Formula  Space group  Case  Method  Remark  Work function φ [eV]
(100)-oriented ZrTiSn surface  I4/mmm  7.9 Å slab  HISS  doubtful  4.11
Mn2Ga2Si  -  (0001) film, about 10 Å thick (on the ordered crystal's own axes), with Al for the outermost Ga  HSEsol  doubtful  3.90
(100)-oriented WRh2Cu surface  I4/mmm  7.7 Å slab  r²SCAN+SOC  -  4.86
(10-10)-oriented Ca3IrAl3Si2 surface  P-62m  11.8 Å slab  rVV10  -  3.14